Simulation summary

Formula, Symmetry, Case, Method, Remark, Result, observed
In3Sc4N7, C2/m, -, PET-OMat-S (machine-learned potential), -, average volume per atom 12.2 Å³ per atom, -
B2 SiRu, -, -, PET-OMAD-S (machine-learned potential), -, ΔH_f -0.72 eV per atom, "SiRu (phase not stated): formation enthalpy -67 kJ/mol, or -0.347 eV/atom (298 K)"
GaRhEu, Pnma, -, PBE+U, -, a-axis lattice constant 7.600 Å; cell length b 4.593 Å; unit cell dimension c 7.267 Å, -
PbSiGe2, P-4m2, -1% uniaxial strain along [110], SevenNet-0 (machine-learned potential), doubtful: it relaxed to a cell whose proportions differ from the given one's by over 8%, strain energy 0.181 meV/atom; uniaxial stress (tension positive) -0.210 GPa, -
Zn3Mg4O7, R3m, -, PBEsol+D3, -, electron effective mass 0.30 m0, -
SnVS2Se2, -, two-dimensional crystal, DFT (PBEsol), -, magnetization M 0.11 μB per atom, -
ZnHgMgS3, P3m1, -, MACE-MPA-0 (machine-learned potential), -, modulus of rigidity (Hill average) 20.20 GPa; aggregate Young's modulus Y (VRH) 54.13 GPa; C11 86.67 GPa; C12 40.19 GPa; C13 38.46 GPa; C33 100.6 GPa, -
Mg2GeO4, P-3m1, -1.6% uniaxial strain along [11-20], DFT (PBE), -, m_h* (harmonic average over directions) 5.047 m0; strain energy 1.281 meV/atom; uniaxial stress (tension positive) -2.109 GPa, -
W2NbTa2C5, C2/m, -, DFT (r2SCAN), -, average volume per atom 10.9 Å³ per atom, -
InNi2As, Pmn21, -, MACE-MPA-0 (machine-learned potential), -, ΔH_f -0.22 eV per atom, -
CuGaSeTe, I212121, +2% biaxial strain in the (001) plane, PET-MAD-S 1.6 (machine-learned potential), -, average volume per atom 24.9 Å³ per atom, -
MoTaS2Se2, -, two-dimensional crystal, DFT (PBEsol), -, electronic DOS in a window of about ±0.2 eV centered on the Fermi energy 0.605 states/eV per atom, -
cubic ZrPbO3, -, -, DFT (PBE), -, calculated band gap 2.33 eV, -
HfTiO4, I-4m2, -, DFT (PBE), -, average volume per atom 12.8 Å³ per atom, -
Co2CCl2, P-3m1, -, rVV10, -, magnetization M 0.36 μB per atom, -
CdMn5S, P4/mmm, on the lattice of Mn5CdSe, DFT (PBEsol), -, mean NN distance 2.451 Å; average nearest-neighbor distance at the 8-coordinate S site 2.351 Å, -
AlGa7Sb8, Pmm2, -2.4% biaxial strain in the (001) plane, DFT-LDA, -, average volume per atom 27.1 Å³ per atom, -
Mo3VTe2S6, Pm, "+1.6% uniaxial strain along [100], other dimensions held", DFT-LDA, -, calculated band gap 0.00 eV, -
Pd5NiTe6, P-3m1, -2.25% uniaxial strain along [0001], DFT (PBEsol), -, electronic DOS in a window of about ±0.4 eV centered on the Fermi energy 0.588 states/eV per atom, -
Sn2CuAg5, Pmm2, -, DFT (PBE), -, distance from Cu to its farthest first-shell neighbor 3.040 Å, -
Zn2GeGa5, P3m1, -, DFT (r2SCAN), doubtful, electronic DOS in a window of about ±0.2 eV centered on the Fermi energy 0.335 states/eV per atom, -
HfSe2, P63/mmc, -, rVV10, doubtful: it includes the strain energy of another functional's geometry, total energy relative to the octahedrally coordinated 1T polytype 181.4 meV/atom, -
hcp Cd, -, -4.5% biaxial strain in the (10-10) plane, DFT (r2SCAN), doubtful, lowest optical phonon frequency at Γ (imaginary shown as negative) 20.62 1/cm, -
ZnCd4S3Se2, R3m, +2.4% biaxial strain in the (0001) plane, DFT (r2SCAN), -, strain component in the direction normal to (0001) -1.941 %, -